Simulation summary

## clean β-Si3N4(0001) slab, C atom (bonded to H and 2 C, and to Si of the surface) of intact adsorbed Ru(EtCp)2, surface concentration Γ = 0.67 nm⁻²
PBEsol ΔSCF on r²SCAN+rVV10 geometries results
remark: not checked against measurements; the surface is metastable, as it has a lower form; partly dissociated, with a bond stretched by over 18%
core-level C 1s binding-energy shift (relative to C bonded to H, 2 C and Ru in gaseous Ru(EtCp)2, 1.43, 1.43 and 2.18 Å from its heavy neighbours): -0.23 eV

## hydroxylated monoclinic HfO2(-111), with 2.3 terminal OH and 2.3 bridging OH per nm², C atom (bonded to N and 3 C; one of 2 alike) of intact adsorbed W(NtBu)2(NMe2)2, coverage 0.57 per nm²
r²SCAN ΔSCF on r²SCAN+rVV10 geometries results
remark: not checked against measurements; at best metastable, as a reacted form is lower
core-level C 1s binding-energy shift (relative to C bonded to N and 3 C in gaseous W(NtBu)2(NMe2)2): 0.10 eV
initial-state part of the C 1s shift (relative to C bonded to N and 3 C in gaseous W(NtBu)2(NMe2)2): 0.88 eV
final-state (screening) part of the C 1s shift (relative to C bonded to N and 3 C in gaseous W(NtBu)2(NMe2)2): -0.78 eV

## OH-terminated α-cristobalite SiO2(101) bearing 4.9 single Si–OH groups per square nanometer, C atom (in C8H21HfN2O2; bonded to 3 H and N; one of 2 alike) of the adsorbed product of the step O-Hf(NEtMe)3* + glycol → O-Hf(NEtMe)2(OCH2CH2OH)* + HNEtMe (earlier: Hf(NEtMe)4 binds at O-H and loses NEtMe as HNEtMe), surface concentration Γ = 0.61 nm⁻²
PBEsol ΔSCF on r²SCAN+rVV10 geometries results
remark: not checked against measurements; the product may have lower forms
core-level shift of C 1s, referenced to C bonded to 3 H and N in isolated Hf(NEtMe)4, mean of 4 such atoms: 0.13 eV

## clean α-Al2O3(0001) surface, C atom (bonded to 3 H and Si; one of 6 alike) of intact adsorbed SiMe3(NHSiMe3), surface concentration Γ = 0.73 nm⁻²
PBEsol ΔSCF on r²SCAN+rVV10 geometries results
remark: not checked against measurements
core-level C 1s binding-energy shift (relative to C bonded to 3 H and Si in gaseous SiMe3(NHSiMe3)): -0.35 eV